Q: What does DFT (LDA) give for Mg2ScSn3 intermetallic [No. 65]?
A: The density of states within about 0.2 eV of the Fermi level is 0.468 states/eV per atom.

Task: estimate the DFT-r2SCAN result for Li on the As site in Cu3AsS4 [No. 121] (on 1 of 4 sublattice sites).
Answer: lattice constant a 5.231 Å, lattice constant c 10.57 Å, mean distance from the doped site to its 4 nearest neighbours 2.337 Å and change in volume per atom -0.196 %

Task: estimate the DFT-PBEsol result for α-B(10-11) (slab thickness = 12.0 Å).
Answer: surface energy 2.57 J/m2

Q: What does DFT-r2SCAN give for Hf on the W site in Ta3W intermetallic [No. 123] (on 1 of 8 sublattice sites)?
A: The density of states within about 0.4 eV of the Fermi level is 1.071 states/eV per atom.

Q: What does r2SCAN+D3(BJ) give for a neutral N vacancy (site 3 of 8) in InAl7N8 (indium aluminum nitride) [No. 6] (supercell of 32 atoms) (remark: doubtful: the moment doesn't fit the electron count, so bands are partly filled on this k-mesh)?
A: The net spin moment of the cell is 0.750 μB and the largest spin moment on one atom is 0.032 μB.

Task: estimate the DFT-PBEsol result for a neutral Ta vacancy in TaW4Ir5 intermetallic [No. 123] (40-atom host supercell, chemical potentials taken from the elemental phases) (remark: doubtful).
Answer: formation energy 3.19 eV

Q: What does DFT-PBEsol give for a neutral Y interstitial in Y3Zn2Al3 [Cmcm] (48-atom cell, from the pure elements)?
A: The formation energy is 1.68 eV.

Task: estimate the DFT-HSE06 result for W4Mo intermetallic [No. 87] (remark: doubtful: it includes the strain energy of another functional's geometry).
Answer: formation energy 0.00 eV/atom

Q: What does DFT-r2SCAN give for Na on the Ta site (3-fold site) in hexagonal perovskite Ta4Ba5O15 (on 1 of 4 sublattice sites)?
A: The net spin moment of the cell is 4 μB and the largest spin moment on one atom is 1.072 μB.

Task: estimate the DFT-HSE06 result for Cd on the Si site in 1T-SiTe2 (on 1 of 9 sublattice sites) (remark: doubtful).
Answer: density of states within about 0.4 eV of the Fermi level 0.298 states/eV per atom

Q: What does DFT (LDA) give for N on the O site (4-fold site) in Ca2ScMoO6 (calcium scandium molybdenum oxide) [No. 12] (16.7% N-doped)?
A: The density of states within about 0.4 eV of the Fermi level is 0.000 states/eV per atom, the net spin moment of the cell is 0.000 μB and the largest spin moment on one atom is 0.000 μB.

Q: What does MS-B86bl give for Ni on the Co site (site 3 of 4) in CoPt intermetallic [No. 160] (25% Ni-doped)?
A: The density of states within about 0.4 eV of the Fermi level is 0.894 states/eV per atom, the spin polarisation near the Fermi level is -32.72 %, the net spin moment of the cell is 6.997 μB and the largest spin moment on one atom is 1.968 μB.

Task: estimate the rev-vdW-DF2 result for a (100) slab of Y2Au2Bi intermetallic [No. 127] (slab thickness = 11.8 Å).
Answer: computed band gap 0.00 eV

Q: What does DFT-HSE06 give for Fe on the vanadium site (next to 3 Ge and 7 Si) in Mo2V2Ge3Si5 [No. 38] (on 1 of 6 sublattice sites)?
A: The density of states within about 0.4 eV of the Fermi level is 0.243 states/eV per atom.

Task: estimate the DFT-r2SCAN result for Sn on the Pt site in MoPt2-type Pt2W (on 1 of 18 sublattice sites).
Answer: density of states within about 0.4 eV of the Fermi level 0.528 states/eV per atom

Task: estimate the HISS+SOC result for an ultrathin sheet of SrCaI4 (strontium calcium iodide) [No. 10] (1 monolayer).
Answer: computed smallest direct gap 5.186 eV and hole mass (harmonic mean over directions) 0.595 m_e

Task: estimate the DFT-HSE06 result for CuHg2AlTe4 (copper mercury aluminum telluride) [No. 31].
Answer: computed widest gap near the Fermi level 1.027 eV and computed gap between filled and empty levels 1.027 eV

Task: estimate the DFT-r2SCAN result for Ta4Co3Ru5Al4 intermetallic [No. 215].
Answer: density of states within about 0.4 eV of the Fermi level 0.252 states/eV per atom, spin polarisation near the Fermi level 93.79 %, largest spin moment on one atom 1.207 μB and energy of mixing from TaCo2Al and TaRu2Al in the Fm-3m structure 59.78 meV/atom

Q: What does DFT-r2SCAN give for Cs2MgI4 (cesium magnesium iodide) [No. 139]?
A: The bulk modulus is 13 GPa.

Task: estimate the DFT-r2SCAN result for a neutral As vacancy (site 3 of 3) in InGa4As5 (indium gallium arsenide) [No. 119] (30-atom host supercell, chemical potentials taken from the elemental phases).
Answer: formation energy 3.75 eV

Task: estimate the DFT-HSE06 result for Cu3Li12Se2Br13 [No. 1] (short dopant–dopant distance) (remark: doubtful).
Answer: computed widest gap near the Fermi level 1.934 eV

Q: What does DFT-HSE06 give for the (010) surface of Ti4MoBi [C2/m] (3.4 Å film)?
A: The density of states within about 0.2 eV of the Fermi level is 1.069 states/eV per atom.

Q: What does rVV10 give for the (10-10) surface of Mg2Ag3In [P-3m1] (16.2 Å film)?
A: The computed band gap is 0.00 eV.

Task: estimate the MACE-MPA-0 (machine-learned potential) result for Ta8Nb5 intermetallic [No. 2].
Answer: lowest optical phonon at the zone centre (negative if imaginary) 64.84 cm⁻¹

Task: estimate the HSEsol result for a (110) slab of SnCoGe (tin cobalt germanide) [No. 216] (slab thickness = 18.7 Å).
Answer: computed band gap 0.00 eV

Q: What does DFT-HSE06 give for SrAg4Zn intermetallic [No. 187]?
A: The computed band gap is 0.00 eV.

Task: estimate the DFT-r2SCAN result for a (110) slab of HfZrAuAg intermetallic [No. 99] (slab thickness = 7.3 Å).
Answer: density of states within about 0.2 eV of the Fermi level 0.793 states/eV per atom

Q: What does DFT-HSE06 give for the (110) surface of VPt [P4/mmm] (9.4 Å film)?
A: The computed band gap is 0.00 eV.

Q: What does PET-OMAD-S (machine-learned potential) give for a neutral Mg-on-Pd antisite (site 2 of 5) in MgTiPd14 intermetallic [No. 123] (32-atom host supercell, chemical potentials taken from the elemental phases)?
A: The formation energy is -1.91 eV.

Task: estimate the DFT-PBEsol result for the (110) surface of MnRu2As [Fm-3m] (4.2 Å film).
Answer: work function 4.56 eV

Q: What does HISS give for Ti2MnTe6 (titanium manganese telluride) [No. 12]?
A: The net magnetic moment is 0.39 μB/atom.

Q: What does DFT-PBEsol give for a (010) slab of Ca2FeReO6 (calcium iron rhenium oxide) [No. 14] (slab thickness = 5.5 Å)?
A: The mean distance to the nearest neighbour is 1.897 Å, the distance between the film's outermost nuclei is 5.752 Å and the shortest distance between two atoms is 1.718 Å.